In_5 adsorbed on F-covered α-cristobalite SiO2(101) (4.9 F/nm²), most stable isomer lying flat on the surface | r²SCAN+rVV10 | smallest In-In separation within the cluster: 2.80 Å | shortest distance to a surface F atom: 3.32 Å | Bader charge transfer from the cluster to the support (positive when the cluster loses electrons): 0.20 e | net spin magnetization of the cluster by Hirshfeld partitioning: 1.0 Bohr magnetons | energy to detach the cluster from the support with its shape held frozen (positive if bound): 0.56 eV
In_6 cluster adsorbed on Ta(110), most stable isomer lying flat on the surface | r²SCAN+rVV10 | smallest In-In separation within the cluster: 2.96 Å | shortest distance to a surface Ta atom: 2.91 Å | Bader charge transfer from the cluster to the support (positive when the cluster loses electrons): -1.06 e | net spin magnetization of the cluster by Hirshfeld partitioning: 0.0 Bohr magnetons | energy to detach the cluster from the support with its shape held frozen (positive if bound): 12.02 eV
In_3 supported on the 0.25 ML (2×2) phase of hcp-bound O on Ru(0001), lowest-energy non-flat-lying structure | r²SCAN+rVV10 (remark: the slab's magnetism may be an artefact; the heaped form may be barely stable, or a saddle) | smallest In-In separation within the cluster: 3.02 Å | shortest distance to a surface Ru atom: 2.70 Å | Bader charge transfer from the cluster to the support (positive when the cluster loses electrons): 1.00 e | net spin magnetization of the cluster by Hirshfeld partitioning: 0.0 Bohr magnetons | energy to detach the cluster from the support with its shape held frozen (positive if bound): 5.34 eV
a 2-atom In cluster on bare tetragonal W2N(001), of the β-Mo2N type, lowest flat-lying form | DFT-PBEsol (remark: the surface is metastable, as it has a lower form) | smallest In-In separation within the cluster: 3.15 Å | shortest distance to a surface N atom: 2.33 Å | Bader charge transfer from the cluster to the support (positive when the cluster loses electrons): 0.10 e | net spin magnetization of the cluster by Hirshfeld partitioning: 0.0 Bohr magnetons | energy to detach the cluster from the support with its shape held frozen (positive if bound): 5.19 eV
In_6 cluster adsorbed on a freestanding MoS2 monolayer with a top-side S vacancy concentration of 1/16, most stable isomer lying flat on the surface | r²SCAN+rVV10 (remark: the flat form isn't level) | smallest In-In separation within the cluster: 2.93 Å | shortest distance to a surface S atom: 2.73 Å | Bader charge transfer from the cluster to the support (positive when the cluster loses electrons): 1.54 e | net spin magnetization of the cluster by Hirshfeld partitioning: 0.0 Bohr magnetons | energy to detach the cluster from the support with its shape held frozen (positive if bound): 5.01 eV